With PBEsol+DMFT, we obtain for tetragonal CoGa₂Se₄ (I4̄2m) (constrained to the MnGa₂Se₄ lattice) a largest lasting moment of a d shell in the paramagnet of 2.772 μB and a largest instantaneous moment of a d shell of 2.827 μB.
Calculations on SnPb3CGe3 (P3m1) with PBEsol yield a lowest optical phonon at the zone centre (negative if imaginary) of 20.61 cm⁻¹.
Calculations on tetragonal Cu₂MnSiSe₄ (I4̄2m) (constrained to the Cu₂CdSiSe₄ lattice) with LC-ωPBE yield a largest spin moment on one atom of 4.573 μB.
With r2SCAN, we obtain for tetragonal B₂NP (P4̄m2) ((110) in-plane biaxial strain of +1.5%) an energy relative to the unstrained cell of 6.426 meV/atom and a mean in-plane stress, positive in tension of 8.095 GPa.
Calculations on orthorhombic GaAlAsSb (Pmm2) ((001) in-plane biaxial strain of -1%) with r2SCAN yield a lowest optical phonon at the zone centre (negative if imaginary) of 78.32 cm⁻¹, a mean lattice thermal conductivity at 300 K of 39.67 W/(m K) and a mean lattice thermal conductivity at 300 K with a single isotope of each element of 40.39 W/(m K).
With SCAN, we obtain for ZrIrNiSi2 (I-4m2) (on the lattice of ZrCoNiSi2) a calculated band gap of 0.00 eV.
Calculations on tetragonal Sc₃Co₂Ga (P4/mmm) (-1.2% uniaxial deformation along [001]) with r2SCAN yield a lattice constant a of 3.208 Å, a lattice constant c of 9.711 Å, a density of 5.356 g/cm³, a mean distance to the nearest neighbour of 2.739 Å, a shortest distance from Ga to its first shell of neighbours of 2.892 Å and a longest distance from Ga to its first shell of neighbours of 3.235 Å.
With PBEsol, we obtain for monoclinic KLiSnS₂ (C2/m) a static dielectric constant of 10.7.
Calculations on cubic Fe₂NiSn (F4̄3m) with HSE06 yield a formation energy of -0.09 eV per atom.
With r2SCAN, we obtain for orthorhombic Rh₂Zr₃Cd (Fmmm) a volume of 21.4 Å³ per atom.
With HSE06, we obtain for cubic Ba₄Cu (Pm3̄m) (constrained to the Ba₄Pt lattice) (remark: without LO-TO splitting) a highest zone-center phonon frequency of 123 cm⁻¹.
With PBEsol, we obtain for orthorhombic InAl₄As₃Sb₂ (Imm2) (remark: doubtful) a mean electronic relative permittivity of 11.90 and a long-wavelength refractive index (mean over directions) of 3.450.
With HSE06, we obtain for V4ZnInN2 (P-6m2) a density of states within about 0.2 eV of the Fermi level of 0.515 states/eV per atom.
Calculations on cubic HfAuAl (F4̄3m) ((001) in-plane biaxial strain of +1%) with PBEsol on HSE06 bands+SOC yield an electron mobility at 300 K (mean over directions) of 347.3 cm²/(V s), an electron mobility at 300 K (in the strained plane, on average) of 367.7 cm²/(V s) and an electron mobility at 300 K (normal to the strained plane) of 306.4 cm²/(V s).
With PET-OMat-S (machine-learned potential), we obtain for tetragonal TaCu₂ (I4/mmm) a bulk modulus of 153 GPa.
With MACE-MPA-0 (machine-learned potential), we obtain for cubic LiIr₂ (Fd3̄m) a longitudinal speed of sound in a polycrystal of 3.658 km/s, a transverse speed of sound in a polycrystal of 1.741 km/s and an elastic Debye temperature of 231.5 K.
In experiments on unstrained GaN (P63mc), the refractive index is 2.32 (at 1550 nm). In experiments on unstrained GaN (hexagonal, P63mc), the electronic permittivity is 5.35 (298 K). Calculations on gallium nitride (GaN) ((101̄0) in-plane biaxial strain of +1%) with r2SCAN yield a lowest optical phonon at the zone centre (negative if imaginary) of 142.0 cm⁻¹, a mean electronic relative permittivity of 5.496 and a long-wavelength refractive index (mean over directions) of 2.344.
Calculations on trigonal Ti₃S₄Te₂ (P3̄m1) with LDA yield a calculated band gap of 0.00 eV.
With HSE06, we obtain for triclinic MoWV₈ (P1̄) a formation energy of -0.05 eV per atom.
Calculations on orthorhombic TiZr₂Pt (Ama2) with PET-OMAD-S (machine-learned potential) yield a bulk modulus of 135 GPa.
With HSE06, we obtain for tetragonal CaNiAlSi₂ (I4̄m2) a formation energy of -0.51 eV per atom.
Calculations on hexagonal Cu₇Al (P6̄m2) (constrained to the Zn₇Al lattice) with LDA yield a calculated band gap of 0.00 eV.
Calculations on cubic Na₂SnH₆ (Fm3̄m) with PBEsol yield a lowest optical phonon at the zone centre (negative if imaginary) of -440.2 cm⁻¹.
With r2SCAN, we obtain for monoclinic HgZnCdSe₃ (Cc) (-1% uniaxial deformation along [010]) (remark: without LO-TO splitting) a highest zone-center phonon frequency of 209 cm⁻¹.